DFT results

Al2Se3 in No. 44 by r2SCAN+rVV10 -> high-frequency edge of the phonon DOS 449 cm-1, highest Γ-point LO phonon wavenumber 445 cm-1, first moment of the normalized phonon density of states 213 cm-1, Debye temperature from the mean phonon frequency 408 K, largest gap in the vibrational density of states (VDOS) 75 cm-1, vibrational zero-point energy 39.5 meV per atom
Sr3PbF8 in No. 139 by r²SCAN -> high-frequency edge of the phonon DOS 374 cm-1, highest Γ-point LO phonon wavenumber 374 cm-1, first moment of the normalized phonon density of states 201 cm-1, Debye temperature from the mean phonon frequency 386 K, largest gap in the vibrational density of states (VDOS) 14 cm-1, vibrational zero-point energy 37.4 meV per atom
TlBa2CuHgO5 in No. 107 by r²SCAN (remark: has imaginary modes; may be too low, without LO-TO splitting) -> high-frequency edge of the phonon DOS 614 cm-1
W3Mo in No. 225 by r²SCAN -> high-frequency edge of the phonon DOS 250 cm-1, first moment of the normalized phonon density of states 174 cm-1, Debye temperature from the mean phonon frequency 334 K, largest gap in the vibrational density of states (VDOS) 22 cm-1, vibrational zero-point energy 32.4 meV per atom, mass-specific isochoric heat capacity at 298 K 0.145 J g⁻¹ K⁻¹
Cu2Ga2TeSe3 in No. 5 by r²SCAN -> high-frequency edge of the phonon DOS 252 cm-1, highest Γ-point LO phonon wavenumber 252 cm-1, first moment of the normalized phonon density of states 148 cm-1, Debye temperature from the mean phonon frequency 284 K, largest gap in the vibrational density of states (VDOS) 20 cm-1, vibrational zero-point energy 27.5 meV per atom
zircon-type TaBO4 by r²SCAN -> high-frequency edge of the phonon DOS 1166 cm-1, highest Γ-point LO phonon wavenumber 1165 cm-1, first moment of the normalized phonon density of states 545 cm-1, Debye temperature from the mean phonon frequency 1045 K, largest gap in the vibrational density of states (VDOS) 35 cm-1, vibrational zero-point energy 101.3 meV per atom
Mn5SiB2 in I4/mcm by r²SCAN -> high-frequency edge of the phonon DOS 632 cm-1, first moment of the normalized phonon density of states 334 cm-1, Debye temperature from the mean phonon frequency 641 K, largest gap in the vibrational density of states (VDOS) 45 cm-1, vibrational zero-point energy 62.1 meV per atom, mass-specific isochoric heat capacity at 298 K 0.489 J g⁻¹ K⁻¹
ZrTi2Ni9 in No. 166 by r²SCAN -> high-frequency edge of the phonon DOS 301 cm-1, first moment of the normalized phonon density of states 204 cm-1, Debye temperature from the mean phonon frequency 392 K, largest gap in the vibrational density of states (VDOS) 0 cm-1, vibrational zero-point energy 38.0 meV per atom, mass-specific isochoric heat capacity at 298 K 0.384 J g⁻¹ K⁻¹
Zn2(AsO4)(OH) in P-1 by r²SCAN -> high-frequency edge of the phonon DOS 3604 cm-1, highest Γ-point LO phonon wavenumber 3603 cm-1, first moment of the normalized phonon density of states 521 cm-1, Debye temperature from the mean phonon frequency 999 K, largest gap in the vibrational density of states (VDOS) 2611 cm-1, vibrational zero-point energy 96.8 meV per atom
Sc2TiO5 in No. 62 by r²SCAN -> high-frequency edge of the phonon DOS 911 cm-1, highest Γ-point LO phonon wavenumber 888 cm-1, first moment of the normalized phonon density of states 373 cm-1, Debye temperature from the mean phonon frequency 716 K, largest gap in the vibrational density of states (VDOS) 0 cm-1, vibrational zero-point energy 69.4 meV per atom
C4H12O14P2Zn in No. 2 by r2SCAN+rVV10 -> high-frequency edge of the phonon DOS 3594 cm-1, highest Γ-point LO phonon wavenumber 3594 cm-1, first moment of the normalized phonon density of states 977 cm-1, Debye temperature from the mean phonon frequency 1873 K, largest gap in the vibrational density of states (VDOS) 1017 cm-1, vibrational zero-point energy 181.6 meV per atom
Ac2NiO4 in No. 139 by r2SCAN+U -> high-frequency edge of the phonon DOS 683 cm-1, highest Γ-point LO phonon wavenumber 649 cm-1, first moment of the normalized phonon density of states 256 cm-1, Debye temperature from the mean phonon frequency 490 K, largest gap in the vibrational density of states (VDOS) 0 cm-1, vibrational zero-point energy 47.5 meV per atom
Mg5Al7O16 in No. 10 by r²SCAN (remark: may be too low, without LO-TO splitting) -> high-frequency edge of the phonon DOS 758 cm-1
Zn3MnS4 in No. 156 by r²SCAN -> high-frequency edge of the phonon DOS 345 cm-1, first moment of the normalized phonon density of states 210 cm-1, Debye temperature from the mean phonon frequency 403 K, largest gap in the vibrational density of states (VDOS) 63 cm-1, vibrational zero-point energy 39.1 meV per atom, mass-specific isochoric heat capacity at 298 K 0.476 J g⁻¹ K⁻¹
KCO2N3 in No. 14 by r²SCAN -> high-frequency edge of the phonon DOS 2257 cm-1, highest Γ-point LO phonon wavenumber 2257 cm-1, first moment of the normalized phonon density of states 565 cm-1, Debye temperature from the mean phonon frequency 1084 K, largest gap in the vibrational density of states (VDOS) 714 cm-1, vibrational zero-point energy 105.1 meV per atom
Ca2Nb2O7 in No. 2 by r²SCAN -> high-frequency edge of the phonon DOS 891 cm-1, highest Γ-point LO phonon wavenumber 891 cm-1, first moment of the normalized phonon density of states 354 cm-1, Debye temperature from the mean phonon frequency 680 K, largest gap in the vibrational density of states (VDOS) 67 cm-1, vibrational zero-point energy 65.9 meV per atom